Simulation summary

According to r²SCAN on r²SCAN+rVV10 geometries, the reaction Si-O + NH3 → Si-NH2 + H-O of one molecule with one Si-O bond in amorphous SiOCN with 11% H (modelled as Si40O40N18C10H14) (at one 1.68 Å bond picked for a low transition state, with the attacked Si bonded to 2 O, 1 N and 1 C, and the leaving O to 2 Si at an angle of 153° to the bond) (remark: the same calculation in r2SCAN+rVV10 missed its lab check on reaction energies; the glass is a bond-switching model) has a Δ_rE relative to the infinitely separated molecule and glass, negative if exoergic of -0.07 eV. According to PBEsol ΔSCF on r²SCAN+rVV10 geometries, a surface Ru atom (bonded to O and 9 Ru, and to S of the adsorbate; 1.1 Å below the adsorbate-free surface's top heavy atom; one of 2 alike) beside reacted SOCl2 (split into OS (on Ru) and 2 × Cl (on Ru)) on (2×2)-O/Ru(0001) (0.25 ML, hcp hollow) (coverage 0.99 per nm²) (remark: other products may be lower) has a Ru 3d5/2 core-level binding energy (CLBE, Fermi-level reference, aligned to one measured peak) of 280.08 eV and an E_B(Ru 3d5/2) − E_B(substrate Ru 3d5/2) of 0.08 eV. At the PBE0-D3(BJ)//ωB97X-D3(BJ) level, the gas-phase dissociative ionization e⁻ + Al(NEt2)2 → Al(NEt2) + NEt2⁺ (rearranged) + 2 e⁻ (remark: not checked against measurements) shows a 0 K thermochemical limit for the reaction of 7.09 eV. At the transition-state theory on r²SCAN+rVV10 (no better than guessing on published processes) level, the initial uptake of tricarbonyl(trimethylenemethane)ruthenium after the inhibitor butanethiol (100 Pa; a full layer wherever it stays) on pristine TiN(100) compared to amorphous Si3N4 bearing NH2 (4.3 nm⁻²) and NH (4.3 nm⁻²) (precursor at 10 Pa) (remark: this method missed its lab check on sticking probabilities; first steps on ideal surfaces, not a film's selectivity; one patch of a glass that a learned potential made; the limits are for a further step that takes 1 s or no time; the slab has a lower form; this approach missed its lab check on selectivity; uptake on TiN(100) may be too low) shows a lower-bound log₁₀ uptake-rate ratio, TiN(100)/Si3N4, at 150 °C of -53.6, a lower-bound log₁₀ uptake-rate ratio, TiN(100)/Si3N4, at 250 °C of -43.7, a lower-bound log₁₀ uptake-rate ratio, TiN(100)/Si3N4, at 350 °C of -37.0, a log10 of the TiN(100)/Si3N4 uptake rate ratio, upper limit, at 150 °C of -49.6, a log10 of the TiN(100)/Si3N4 uptake rate ratio, upper limit, at 250 °C of -38.7 and a log10 of the TiN(100)/Si3N4 uptake rate ratio, upper limit, at 350 °C of -32.9. At the PBEsol ΔSCF on HSE06 geometries level, a Si atom (bonded to 3 Si at 2.30 to 2.36 Å; 0.0 Å from the defect's centre; 1.8 Å into the Si from the interface) at a Si dangling bond (backed by three Si, a centre of the Pb family) (charge -1; 1.8 Å into the Si from the interface) in a stack of SiO2 on Si(110) (model 2) (remark: atoms' shifts narrowly missed their lab check; one small model of the interface; the frozen core made Si's shifts 12% too large in test molecules) shows a Si 2p core-level shift relative to the mean binding energy inside defect-free Si of -1.32 eV, an initial-state Si 2p CLS vs. the mean line of the defect-free Si interior of -1.32 eV and a screening contribution to the Si 2p binding-energy shift with respect to the average inside the silicon without the defect of 0.00 eV. According to r²SCAN on r²SCAN+rVV10 geometries, reacted SO2Cl2 (split into O2S (on Cu) and 2 × Cl (on Cu)) on bare Cu(111) surface (coverage 1.14 per nm²) (remark: other products may be lower) has a WF after adsorption of 4.80 eV. According to HSE06 on r²SCAN geometries, an O atom (bonded to 2 In and 2 Zn; to 2 In and 1 Zn without the defect; 3.14 Å from the defect) at an O vacancy holding one H (charge +1; as H on metal; the missing O was bonded to 1 In, 1 Ga and 1 Zn; nearest metals In at 1.9 Å, Ga at 2.3 Å, Zn at 2.4 Å, In at 2.8 Å and In at 3.4 Å) in amorphous InGaZnO4 (remark: such values missed their lab check; a learned potential made the glass) has a ¹⁷O quadrupole coupling C_Q (eQV_zz/h) of 2.23 MHz. At the PBEsol on rescaled r²SCAN geometries level, a free-standing 0.45 nm thick (110) film of Mo [Im-3m] (2 atomic layers) shows a N(E_F) of 0.983 states/(eV atom). According to a collision-limit estimate on ωB97M-V//PBE0-D3(BJ) with Lindemann falloff, the gas-phase reaction SiH3OH → SiH2OH + H (remark: not checked against measurements) has a log10 of the upper-bound first-order rate constant (s⁻¹) at 300 °C under 100 Pa of N2 of -19.6. At the DFT (r2SCAN) level, N on O's site in amorphous In-Ga-Zn oxide (In:Ga:Zn = 1:3:2) (at an O site originally bonded to Ga at 1.84 Å, Ga at 1.85 Å, Zn at 1.99 Å) (remark: a learned potential made the glass; not checked against measurements, and a related check on crystals missed; a single hole may be bound too weakly; one site in one model) shows a donor ionization energy (0/+) of 1.10 eV, a (-/0) acceptor level below the conduction band of 0.65 eV, a (0/+) donor level above the valence band of 0.54 eV and an acceptor ionization energy (-/0) of 0.99 eV. At the HSE06 ΔSCF on r²SCAN+rVV10 geometries level, a Cl atom (bonded to Si of the surface) of reacted atomic Cl (bonded to the surface, from which CH3 came loose) on amorphous SiO2 with 4.1 Si-CH3 per nm² (coverage 0.69 per nm²) (remark: not checked against measurements; one small patch, and a learned potential made the glass; other products may be lower) shows a ΔBE(Cl 2p3/2) vs. Cl bonded to H in HCl(g) of -2.44 eV. According to DFT (r2SCAN), the layered hexagonal polymorph of GaN (kept unbuckled) containing 4.17% beryllium in its cation sublattice and 4.17% oxygen in its anion sublattice (stress-free, one quasi-random Ga46Be2N46O2 cell) (remark: not checked against measurements) has a unit-cell parameter a of 3.277 angstrom and a lattice parameter c of 4.789 angstrom. At the transition-state theory on rev-vdW-DF2//r²SCAN+rVV10 level, bis(acetylacetonato)dioxomolybdenum adsorbed on a full inhibitor layer of acetylacetone (enol) (bound by Hacac + NH2* → C5H7O2* + NH3; 3.4 per nm²), less one molecule per cell, on amorphous Si3N4 with 4.3 NH2 and 4.3 NH per nm² (1.16 nm² cell, gas at 10 Pa) (remark: not checked against measurements; crowded by its periodic images; one patch of a glass that a learned potential made; the slab has a lower form; with estimated vibrations) shows a common logarithm of the fraction of sites occupied by the intact molecule at equilibrium at 250 °C, disregarding reactions of -6.3. At the PBE0-D3(BJ)//ωB97X-D3(BJ) level, the gas-phase dissociative electron attachment e⁻ + HfH(iPr)3 → HfH(iPr)2⁻ + iPr (remark: not checked against measurements) shows a 0 K thermochemical limit for the reaction of 2.73 eV. At the optB88-vdW//rev-vdW-DF2 level, *SiH2Cl → *SiH2 + *Cl over Rh(211) (remark: not checked against measurements; a bond is so stretched that an adsorbate may be little more than its pieces) shows a reaction energy E_rxn, non-interacting separate adsorbates of -0.62 eV. At the ωB97M-V//PBE0-D3(BJ) level, the gas-phase reaction P(OiPr)3 → P(OH)(OiPr)2 + propene (remark: not checked against measurements) shows a reaction enthalpy at 298 K of 68.4 kJ mol⁻¹, a reaction Gibbs free energy at 298 K and 1 bar of 11 kJ mol⁻¹, a reaction Gibbs free energy at 500 K and 1 bar of -29 kJ mol⁻¹ and a reaction Gibbs free energy at 700 K and 1 bar of -70 kJ mol⁻¹.